DFT results

2H-NbS2 in P63/mmc, Y substituting for Nb, 1 in 8; rVV10; substitutional energy -0.18 eV
V₃SiC in Cmcm, No. 63, N substituting for C, substitution level 1/6; hybrid DFT (HSE06); substitutional energy -1.09 eV
CaNi₄Si₆ in I4̄2m, No. 121, Sn substituting for Si (8-fold site), substitution level 1/18; PET-OMAD-S (machine-learned potential); substitutional energy 0.73 eV
chalcopyrite AgAlSe₂ in I4̄2d, No. 122, In substituting for Al, substitution level 1/10; DFT (PBEsol); substitutional energy 0.86 eV
VO₂(R), P substituting for vanadium, substitution level 1/8; vdW-DF (remark: doubtful: it includes the strain energy of another functional's geometry); substitutional energy 3.18 eV
MgYAl₄ in P3̄m1, No. 164, Sn substituting for Mg, substitution level 1/6; TM; substitutional energy 0.12 eV
two-layer pseudowollastonite (CaSiO₃) in C2/c, No. 15, Zn substituting for Si (site 2 of 2), substitution level 1/6; hybrid DFT (HSE06); substitutional energy 8.86 eV
Sr₂SnO₄ in P4₂/ncm, No. 138, vanadium substituting for Sn, substitution level 1/4; DFT (PBEsol); substitutional energy -2.04 eV
CoPdGe₂Si₂ in R3m, No. 160, Al substituting for Si (4-fold site), substitution level 1/8; DFT (PBEsol); substitutional energy -0.52 eV
2H-SnS₂ in P3̄m1, No. 164, Co substituting for Sn, substitution level 1/9; rVV10; substitutional energy 0.70 eV
TiAu4 in C2/m, Sn substituting for Au, 1 in 24; PET-MAD-S 1.6 (machine-learned potential); substitutional energy 0.85 eV
MgRh3B in C2, Cd substituting for Mg, 1 in 6; SCAN+rVV10 (remark: doubtful: it includes the strain energy of another functional's geometry); substitutional energy 1.10 eV
HfNbSn₂S₈ in P3m1, No. 156, Te substituting for S (site 7 of 8), substitution level 1/24; MACE-MPA-0 (machine-learned potential) (remark: doubtful: it includes the strain energy of another functional's geometry); substitutional energy 0.74 eV
Ba₂SiS₄ in P2₁/m, No. 11, Ga substituting for Si, substitution level 1/4; r²SCAN+D4; substitutional energy 1.79 eV
CaSi2 in I41/amd, Sr substituting for Ca, 1 in 18; DFT (PBEsol); substitutional energy 0.03 eV
LaPdP in P6₃/mmc, No. 194, Pt substituting for Pd, substitution level 1/8; DFT (r2SCAN); substitutional energy -0.30 eV
Ni₂In₂Bi in P3m1, No. 156, Pb substituting for Bi, substitution level 1/6; r²SCAN+SOC (remark: doubtful: it includes the strain energy of another functional's geometry); substitutional energy -0.27 eV
hexagonal Ta₂N in P3̄1m, No. 162, Br substituting for N (site 1 of 2), substitution level 1/9; hybrid DFT (HSE06); substitutional energy 9.42 eV
Hf₂NiCu₃Al₂ in P3m1, No. 156, Zr substituting for Hf (14-fold site), substitution level 1/8; r²SCAN+SOC (remark: doubtful: it includes the strain energy of another functional's geometry); substitutional energy -0.08 eV
Cu₂ZnGeTe₄ in I4̄2m, No. 121, Ni substituting for Ge, substitution level 1/4; SOGGA (remark: doubtful); substitutional energy 0.46 eV
Ti4Mn3Fe in P4/mmm, Mg substituting for Ti (next to 8 Mn), 1 in 16; SevenNet-0 (machine-learned potential); substitutional energy 1.68 eV
Ba₂Rh₃PdSb₄ in C222, No. 21, Cd substituting for Sb (site 2 of 3), substitution level 1/12; r²SCAN+D3(BJ)-ATM (remark: doubtful: it includes the strain energy of another functional's geometry); substitutional energy 1.03 eV
Sc₂S₃ in Fddd, No. 70, Ga substituting for Sc (site 2 of 2), substitution level 1/16; DFT (PBEsol); substitutional energy 4.15 eV
double perovskite Ba₂ZnReO₆, Pb substituting for Ba, substitution level 1/8; r²SCAN+rVV10; substitutional energy 4.72 eV